| Compound | Space group | Method | Remark | Result | experimental value |
|---|---|---|---|---|---|
| Li15Nb16O48 | R3 | HSE06 | - | calculated gap of one spin 5.05 eV | - |
| VCrCo | P4/nmm | r²SCAN | - | absorption of a small sphere in water (400 to 700 nm) 7.7 μm²/μm³; absorption of a small sphere in water (700 to 1350 nm) 2.7 μm²/μm³ | - |
| SrPtSb | I41md | r²SCAN+rVV10 | - | permittivity at 633 nm (ε1) -2.6; permittivity at 633 nm (ε2) 14 | - |
| C18H3BF12 | Aea2 | r²SCAN+rVV10 | - | nearest neighbours (C–H) 1.08 Å; nearest neighbours (C–F) 1.34 Å; nearest neighbours (C–C) 1.38 Å; nearest neighbours (C–B) 1.56 Å | - |
| KCoRuCl6 | C2 | r²SCAN+U+rVV10 | - | distance to the next valence band of its spin 0.01 eV | - |
| Au2O3 | Fdd2 | r²SCAN | - | shear modulus 45.5 GPa; Young's modulus 119 GPa; Poisson ratio 0.31; density 11.1 g/cm³; hydrostatic bulk modulus 92.7 GPa; universal anisotropy index 1.4 | density = 11.33 g/cm³ |
| Ca2IrInC | P4/mmm | r²SCAN | - | plasma frequency 4.22 eV; rms Fermi velocity 7.70 ×10⁵ m/s; resistivity times mean free path 21.6 ×10⁻¹⁶ Ω m²; lowest plasma frequency 3.87 eV; highest plasma frequency 4.38 eV; resistivity times mean free path along best axis 20.4 ×10⁻¹⁶ Ω m² | - |
| BaMgCuSn2 | I-4m2 | r²SCAN | - | mean Bader basin volume (Ba) 28.2 Å³; mean Bader basin volume (Mg) 7.6 Å³; mean Bader basin volume (Cu) 20.9 Å³; mean Bader basin volume (Sn) 37.9 Å³ | - |
| Tl3La2ScSe6 | C2/m | r²SCAN+rVV10 | - | nearest neighbours (Sc–Se) 2.75 Å; nearest neighbours (La–Se) 2.99 Å; nearest neighbours (Tl–Se) 3.25 Å | - |
| Ni3Te4 | R-3m | r²SCAN+rVV10 | - | energy of formation -0.19 eV per atom | - |
| Ba2HTeO6 | P1 | r²SCAN | - | electron mass (at 2° from a) 7.4 m_e | - |
| GaSbS3 | Pnma | HSE06 | - | calculated least direct gap 2.33 eV; calculated band gap with spin-orbit coupling 2.13 eV; calculated least direct gap with spin-orbit coupling 2.31 eV | - |
| YCuF5 | C2/c | r²SCAN+U | - | energy above hull 57 meV/atom; density 4.07 g/cm³ | - |
| NiMoO(PO4)2 | Pnma | r²SCAN+U | - | site moments (Ni) 1.70 μB; site moments (Mo) 0.04 μB | - |
| Sc4NiAl | F-43m | r²SCAN | - | log moment slope with log volume 1.71; hydrostatic bulk modulus 79.6 GPa | - |
| Ir3Bi2S2 | C2/m | r²SCAN | - | states at Fermi level with spin-orbit coupling 0.34 per eV per atom | - |
| CaRu2Al9 | P6/mmm | r²SCAN | - | energy of formation -0.43 eV per atom | - |
| K2ZrTeO6 | Fm-3m | r²SCAN + SOC | - | valence split off energy 0.019 eV; valence spin splitting 0.00 meV; valence spin splitting coefficient α 0.00 eV Å; conduction spin splitting 0.00 meV; conduction spin splitting coefficient α 0.00 eV Å | - |
| Li2CePmSe4 | P2/m | r²SCAN | 4f levels left out | energy above hull 0.0 meV/atom; density 5.10 g/cm³; net moment without the 4f moments of Pm 0.00 μB per formula unit | - |
| Ca2Cu15Ga2 | R-3m | r²SCAN | - | absorption of a small sphere in water (400 to 700 nm) 21 μm²/μm³; absorption of a small sphere in water (700 to 1350 nm) 2.4 μm²/μm³ | - |
| Na2LiNi3O6 | P-1 | HSE06 | - | calculated band gap 2.20 eV | - |
| Bi2Ge3S6 | R3m | r²SCAN+rVV10 | - | states at the Fermi level 0.16 per eV per atom | - |
| Rb2AuI | R-3m | r²SCAN+rVV10 | - | mean Bader basin volume (Rb) 30.0 Å³; mean Bader basin volume (Au) 54.2 Å³; mean Bader basin volume (I) 62.6 Å³ | - |
| NiV3(PO4)6 | P1 | r²SCAN+U | - | nearest neighbours (P–O) 1.48 Å; nearest neighbours (V–O) 1.80 Å; nearest neighbours (Ni–O) 1.89 Å | - |
| Fe2PaO4 | C2/m | r²SCAN+U | - | calculated whole band gap of the insulating spin 2.38 eV | - |
| Fe6NiPt5 | Immm | r²SCAN | - | plasma frequency 5.96 eV; rms Fermi velocity 5.39 ×10⁵ m/s; resistivity times mean free path 9.27 ×10⁻¹⁶ Ω m²; lowest plasma frequency 5.88 eV; highest plasma frequency 6.03 eV; resistivity times mean free path along best axis 8.68 ×10⁻¹⁶ Ω m² | - |
| Ra6BiBr8 | R-3 | r²SCAN+rVV10 | - | nearest neighbours (Ra–Br) 3.33 Å; nearest neighbours (Ra–Bi) 3.56 Å | - |
| LaRuGe | P4/nmm | r²SCAN | - | colour CIELAB (L*) 74; colour CIELAB (a*) 2; colour CIELAB (b*) 4; colour CIELAB (C*) 5 | - |
| Fe5Ti3O12 | P1 | r²SCAN+U | - | volume 10.5 Å³ per atom | - |
| TlBiMnCl6 | P-31c | HSE06 | - | sizes of the largest moments within atomic spheres (Mn) 4.51 μB | - |
| AgPtInO4 | Imma | HSE06 | - | calculated least direct gap 2.31 eV; calculated band gap with spin-orbit coupling 2.07 eV; calculated least direct gap with spin-orbit coupling 2.37 eV | - |
| Ta2WMn | Fm-3m | r²SCAN | - | sizes of spin moments (with spin-orbit coupling, Ta) 0.22 μB; sizes of spin moments (with spin-orbit coupling, W) 0.15 μB; sizes of spin moments (with spin-orbit coupling, Mn) 1.24 μB; net spin moment (with spin-orbit coupling) 0.72 μB per formula unit | - |